crystal; space group; case; functional; remark; result
lead zinc oxide (PbZn₂O₃); Immm; -; DFT (PBEsol); -; "GH 47.41 GPa; VRH-averaged elastic modulus E 127.5 GPa; Poisson's ratio from the Hill-averaged bulk and shear moduli 0.344; longitudinal wave velocity of the polycrystalline aggregate 4.827 km/s; polycrystalline transverse sound velocity 2.352 km/s"
AgTaO3; Pm-3m; on the lattice of KTaO3; PET-OMat-S (machine-learned potential); -; "GH 79.18 GPa; VRH-averaged elastic modulus E 208.1 GPa; C11 365.0 GPa; C12 97.02 GPa; C44 54.88 GPa; Poisson's ratio from the Hill-averaged bulk and shear moduli 0.314"
thallium ytterbium selenide (TlYbSe₂); P6₃/mmc; -; PET-OMat-S (machine-learned potential); -; "GH 21.96 GPa; VRH-averaged elastic modulus E 55.61 GPa; C11 70.23 GPa; C12 23.62 GPa; C13 24.57 GPa; C33 71.21 GPa"
Ti-Mn-Rh compound TiMnRh₂; P4/mmm; -; MACE-MPA-0 (machine-learned potential); not the ground state; "GH 56.76 GPa; VRH-averaged elastic modulus E 155.0 GPa; C11 272.2 GPa; C12 111.2 GPa; C13 186.6 GPa; C33 220.4 GPa"
ordered Sn₀.₁₈₇₅Ge₀.₇₅Si₀.₀₆₂₅; R3m; -; DFT (PBEsol); -; "GH 37.77 GPa; VRH-averaged elastic modulus E 93.94 GPa; C11 114.1 GPa; C12 37.73 GPa; C13 30.19 GPa; C33 125.4 GPa"
W-Cr-Os compound WCrOs; Imma; -; PET-OMat-S (machine-learned potential); -; "GH 94.89 GPa; VRH-averaged elastic modulus E 256.9 GPa; Poisson's ratio from the Hill-averaged bulk and shear moduli 0.353; longitudinal wave velocity of the polycrystalline aggregate 5.042 km/s; polycrystalline transverse sound velocity 2.400 km/s; Debye temperature from elastic constants 331.0 K"
potassium gallium hydride (K₂GaH₅); P4/mmm; -; DFT-LDA; -; "GH 18.10 GPa; VRH-averaged elastic modulus E 43.84 GPa; C11 49.63 GPa; C12 1.39 GPa; C13 15.17 GPa"
Sn₆AuAg₂Ni₃Pd₃; R3; -; PET-OMat-S (machine-learned potential); -; "GH 34.79 GPa; VRH-averaged elastic modulus E 93.99 GPa; C11 154.9 GPa; C12 91.43 GPa; C13 71.77 GPa; C33 165.5 GPa"
copper scandium aluminum oxide (Cu₂Sc₃AlO₈); R-3m; -; SevenNet-l3i5 (machine-learned potential); -; "GH 43.24 GPa; VRH-averaged elastic modulus E 116.6 GPa; C11 197.7 GPa; C12 107.3 GPa; C13 82.29 GPa; C33 209.7 GPa"
Cd₂AgCu₃Si₂S₈; C2; -; PET-OMAD-S (machine-learned potential); -; "GH 25.80 GPa; VRH-averaged elastic modulus E 69.69 GPa; Poisson's ratio from the Hill-averaged bulk and shear moduli 0.350; longitudinal wave velocity of the polycrystalline aggregate 4.992 km/s; polycrystalline transverse sound velocity 2.396 km/s; Debye temperature from elastic constants 299.0 K"
SnCa₂Sr₄GeSe₈; C2/m; -; PET-OMat-S (machine-learned potential); -; "GH 27.91 GPa; VRH-averaged elastic modulus E 69.29 GPa; Poisson's ratio from the Hill-averaged bulk and shear moduli 0.241; longitudinal wave velocity of the polycrystalline aggregate 4.253 km/s; polycrystalline transverse sound velocity 2.485 km/s; Debye temperature from elastic constants 267.7 K"
MoCo5Al2; R-3m; -; MACE-MPA-0 (machine-learned potential); -; "GH 37.91 GPa; VRH-averaged elastic modulus E 107.5 GPa; C11 321.4 GPa; C12 177.9 GPa; C13 144.6 GPa; C33 366.2 GPa"
W-Fe compound WFe₄; I4/m; -; PET-OMat-S (machine-learned potential); -; "GH 79.46 GPa; VRH-averaged elastic modulus E 200.6 GPa; C11 219.3 GPa; C12 82.35 GPa; C13 117.7 GPa; C33 191.3 GPa"
lithium silver chromium oxide (LiAgCrO₄); I-4; -; MACE-MPA-0 (machine-learned potential); -; "GH 8.84 GPa; VRH-averaged elastic modulus E 24.27 GPa; C11 38.95 GPa; C12 24.34 GPa; C13 30.01 GPa; C33 45.40 GPa"
Ir-Co compound Ir₈Co; I4/mmm; -; GFN1-xTB (tight binding); -; "GH 91.33 GPa; VRH-averaged elastic modulus E 233.2 GPa; C11 334.3 GPa; C12 98.78 GPa; C13 105.2 GPa; C33 283.5 GPa"
Ni-Zn compound Ni₃Zn; I4/mmm; -; CHGNet 0.3.0 (machine-learned potential); -; "GH 36.75 GPa; VRH-averaged elastic modulus E 101.9 GPa; C11 174.0 GPa; C12 136.0 GPa; C13 139.7 GPa; C33 167.7 GPa"
BaV3O8; C2/m; -; SevenNet-0 (machine-learned potential); -; "GH 23.66 GPa; VRH-averaged elastic modulus E 60.03 GPa; Poisson's ratio from the Hill-averaged bulk and shear moduli 0.268; longitudinal wave velocity of the polycrystalline aggregate 4.535 km/s; polycrystalline transverse sound velocity 2.551 km/s; Debye temperature from elastic constants 336.0 K"
ruthenium palladium platinum germanide (RuPdPt₆Ge₄); Pm; -; SevenNet-0 (machine-learned potential); -; "GH 11.20 GPa; VRH-averaged elastic modulus E 32.85 GPa; Poisson's ratio from the Hill-averaged bulk and shear moduli 0.467; longitudinal wave velocity of the polycrystalline aggregate 3.476 km/s; polycrystalline transverse sound velocity 0.871 km/s; Debye temperature from elastic constants 118.4 K"
Ca-Mg-Ga compound CaMgGa₄; P6/mmm; -; PET-OMAD-S (machine-learned potential); -; "GH 25.63 GPa; VRH-averaged elastic modulus E 65.20 GPa; C11 85.37 GPa; C12 46.29 GPa; C13 23.58 GPa; C33 76.51 GPa"
Ge₅SnS₅Se; Pm; -; PET-OMat-S (machine-learned potential); -; "GH 19.80 GPa; VRH-averaged elastic modulus E 49.90 GPa; Poisson's ratio from the Hill-averaged bulk and shear moduli 0.260; longitudinal wave velocity of the polycrystalline aggregate 3.706 km/s; polycrystalline transverse sound velocity 2.110 km/s; Debye temperature from elastic constants 247.6 K"
FeZnTi2O6; R3; -; PET-OMat-S (machine-learned potential); -; "GH 40.69 GPa; VRH-averaged elastic modulus E 112.8 GPa; C11 287.4 GPa; C12 152.0 GPa; C13 103.5 GPa; C33 217.1 GPa"
thorium rhodium arsenide (ThRhAs); F-43m; -; DFT (PBEsol); -; "GH 32.39 GPa; VRH-averaged elastic modulus E 89.92 GPa; C11 200.4 GPa; C12 100.3 GPa; C44 24.04 GPa"
hafnium cobalt silicide (HfCo₃Si₄); Pm; -; PET-OMat-S (machine-learned potential); doubtful: it relaxed to a cell whose proportions differ from the given one's by over 8%; "GH 52.38 GPa; VRH-averaged elastic modulus E 141.6 GPa; Poisson's ratio from the Hill-averaged bulk and shear moduli 0.352; longitudinal wave velocity of the polycrystalline aggregate 5.656 km/s; polycrystalline transverse sound velocity 2.705 km/s; Debye temperature from elastic constants 379.8 K"
MnCo2Pd; P3m1; -; PET-OMat-S (machine-learned potential); -; "GH 47.95 GPa; VRH-averaged elastic modulus E 124.4 GPa; C11 145.1 GPa; C12 38.79 GPa; C13 87.34 GPa; C33 295.6 GPa"